First-principles data

BEEF-vdW on rescaled rev-vdW-DF2 geometries predicts that the O_Co defect 3.0 Å beneath the Co/Si-terminated (100) surface of CoSi (O displaced from the lattice site after relaxation) (remark: the same calculation in rev-vdW-DF2 missed its lab check on pure metals; run without spin, though it may be magnetic) has a segregation energy (from the like site 4.3 Å deep, negative if this site is favored) of -0.38 eV.
DFT-LDA predicts that tetragonal (P42/nmc) ZrO2 with Gd on 12.5% of the cation sites, Ge on 6.25% of the cation sites and compensating vacancies on 3.12% of the O sites (stress-free, one quasi-random Zr26Gd4Ge2O62 cell) (remark: not checked against measurements) has a mean optical permittivity of 5.33.
ωB97M-V/SMD//B3LYP-D4 with 12 explicit outer waters and a learned potential's vibrations predicts that the aqueous conversion of [Pb(C2H3O2)(H2O)3]⁺ (square pyramidal, singlet, ligand bound by 2 carboxyl O) to [Pb(C2H3O2)(H2O)4]⁺ (square pyramidal, singlet, ligand bound by 1 carboxyl O) (balanced by liquid water; ligand, in any protonation state: acetate) (remark: not checked against measurements; unsure by about 10 kJ/mol) has a standard Gibbs energy change at 25 °C of 16.0 kJ/mol.
r²SCAN (VASP) gives C solute atom at an In lattice site, coherent TB on (111), in indium phosphide [F-43m] (rotation twin, charge state +1, relative to the same bulk site on the lower-energy side of the polar boundary) (remark: not checked against measurements; uncertain by about 0.005 eV from the potential step across the fault) a site energy (1.3 Å from the fault's middle towards the anion face, in hexagonal stacking) of 0.053 eV, a site energy (2.1 Å from the fault's middle towards the cation face, in cubic stacking) of -0.034 eV, a site energy (4.7 Å from the fault's middle towards the anion face, in cubic stacking) of 0.032 eV and a site energy (5.6 Å from the fault's middle towards the cation face, in cubic stacking) of -0.002 eV.
RPBE//rev-vdW-DF2 gives cyclic CCH(O)CCHCHCH adsorbed on the Mo(111) surface (remark: the same calculation in rev-vdW-DF2 missed its lab check) a formation energy (against H2O(g), CH4(g) and H2(g)) of 7.40 eV.
HSE06 on r²SCAN geometries predicts that a metal with a share of the trapped electrons at an O vacancy holding one H (charge -1; with two electrons trapped on metals) in amorphous In-Zn oxide (In:Zn = 1:5) (remark: such values missed their lab check; a learned potential made the glass; most sites may ionize in a larger cell; most sites are probably less stable than at charge +1) has a size of the quadrupole coupling C_Q of ⁶⁷Zn (mean over 6 sites where that is Zn) of 29.6 MHz, a size of the quadrupole coupling C_Q of ⁶⁷Zn (lowest of 6 sites where that is Zn) of 15.3 MHz, a size of the quadrupole coupling C_Q of ⁶⁷Zn (highest of 6 sites where that is Zn) of 40.4 MHz and a scatter (1σ) of the size of the quadrupole coupling C_Q of ⁶⁷Zn (over 6 sites where that is Zn) of 9.1 MHz.
LAK on r²SCAN geometries gives ZnO:Sb (P6₃mc) with [Sb] = 5.9×10²⁰ cm⁻³ (1.39% of Zn sites) (non-SOC calculation, ordered array of charge-neutral dopants, undoped r2SCAN cell parameters, dopant point group 3m) (remark: the same calculation in HSE06 missed its lab check; another form is close in energy, and other methods may prefer it) an optical effective mass along c (undoped host with as many electrons in rigid bands) of 0.389 m_e and an optical effective mass perpendicular to c (undoped host with as many electrons in rigid bands) of 0.403 m_e.
transition-state theory on optB88-vdW//r²SCAN+rVV10 gives the reaction Hf(NMe2)4 → Hf(NMe2)3* + NMe2* (Hf(NMe2)4 = tetrakis(dimethylamido)hafnium) at a full inhibitor layer of acetylacetone (enol) (bound by Hacac → C5H7O2* + ½ H2; 2.7 per nm²) on bare W(110) (1.48 nm² cell, gas at 10 Pa) (remark: not checked against measurements; an unconfirmed saddle; the inhibitors move aside, over an unknown barrier; the product can fall back, so it assumes a further step that takes 1 s; with estimated vibrations) a log10 of the net rate per site in s⁻¹, ignoring competing reactions (150 °C) of -21.1, a log10 of the net rate per site in s⁻¹, ignoring competing reactions (250 °C) of -18.4 and a log10 of the net rate per site in s⁻¹, ignoring competing reactions (350 °C) of -17.3.
r²SCAN+rVV10//rev-vdW-DF2 gives the reaction 3 Al(CH3CH(CH2)CH3)3(g) + Ti(C6H6)2(g) → Al3Ti(s) + 2 C6H6(g) + 9 CH3C(CH2)CH3(g) + 9/2 H2(g) (remark: this method missed its lab check, putting depositions too far uphill) an electronic reaction energy of 5.47 eV, a reaction free energy with each gas at 1 bar (200 °C) of -3.74 eV, a reaction free energy with each gas at 1 bar (300 °C) of -5.39 eV and a reaction free energy with each gas at 1 bar (400 °C) of -7.05 eV.
transition-state theory on rev-vdW-DF2//r²SCAN+rVV10 predicts that the etch step (*Si)2GeF2 + HF(g) → (*Si)GeF3 + *SiH (HF breaking the Ge-Si back bond; once the site has reacted with 1 F2; Ge in place of the reacting Si atom) on F-terminated Si(100)-(2×1), one F per dimer atom (1.18 nm^2 surface supercell) (remark: r2SCAN+rVV10 missed its lab check on barriers) has a log10 of the rate of crossing the barrier in s⁻¹ (from the gas at 1 Torr, per free site, 25 °C) of -19.3, a log10 of the rate of crossing the barrier in s⁻¹ (from the gas at 1 Torr, per free site, 250 °C) of -9.8, a log10 of the rate of crossing the barrier in s⁻¹ (from the gas at 1 Torr, per free site, 600 °C) of -4.6, a log10 of the rate constant of crossing the barrier in s⁻¹ (from the adsorbed state, 25 °C) of -14.0, a log10 of the rate constant of crossing the barrier in s⁻¹ (from the adsorbed state, 250 °C) of -2.7 and a log10 of the rate constant of crossing the barrier in s⁻¹ (from the adsorbed state, 600 °C) of 3.2.
rev-vdW-DF2//r²SCAN+rVV10 gives the reaction Hf(NEtMe)4 → Hf(NEtMe)3* + NEtMe* (with further changes of bonds; Hf(NEtMe)4 = tetrakis(ethylmethylamido)hafnium) on (0001) surface of wurtzite CoO bearing 5.7 bridging OH groups per square nanometre, representing cobalt native oxide (simulation cell cross-section 1.40 nm²) (remark: r2SCAN+rVV10 missed its lab check on barriers; a higher saddle may lie on the way; this method nearly closes the oxide's gap) a transition-state energy (relative to the separated reactants) of -1.30 eV.
PBE0-D3(BJ)//ωB97X-D3(BJ) gives the gas-phase dissociative electron attachment e⁻ + SiH2(tBu) → SiH2⁻ + tBu (remark: not checked against measurements) a thermochemical threshold energy at 0 K of 1.18 eV.